DFT results

1. HfZrO4 [Pc], Al-for-Hf substitution, -1 charge state, polar o-phase, Hf and Zr ordered on alternate (001) planes: r2SCAN (remark: such values missed their lab check, which had only other elements; the frozen core may make Hf's shifts 10 to 20% too large) Hf 4f initial-state CLS (binding-energy scale, perfect-crystal reference) of one atom at a distance of 3.5 Å from the defect centre -0.10 eV, Hf 4f initial-state CLS (binding-energy scale, perfect-crystal reference) of one atom at a distance of 3.6 Å from the defect centre -0.18 eV, Hf 4f initial-state CLS (binding-energy scale, perfect-crystal reference) of one atom at a distance of 3.7 Å from the defect centre -0.39 eV
2. monoclinic HfO2 [P21/c], N on O's site next to interstitial H, charge +2, on the O site with 3 Hf at 2.04 to 2.14 Å: r2SCAN (remark: such values missed their lab check, which had only other elements; the frozen core may make Hf's shifts 10 to 20% too large) ΔEB(Hf 4f) relative to the perfect crystal (initial state, mean of 2 atoms 2.4 Å from the defect centre) 0.41 eV, Hf 4f initial-state CLS (binding-energy scale, perfect-crystal reference) of one atom at a distance of 2.7 Å from the defect centre 0.59 eV, Hf 4f initial-state CLS (binding-energy scale, perfect-crystal reference) of one atom at a distance of 3.2 Å from the defect centre 0.48 eV, Hf 4f initial-state CLS (binding-energy scale, perfect-crystal reference) of one atom at a distance of 3.3 Å from the defect centre 0.32 eV, Hf 4f initial-state CLS (binding-energy scale, perfect-crystal reference) of one atom at a distance of 3.6 Å from the defect centre 0.56 eV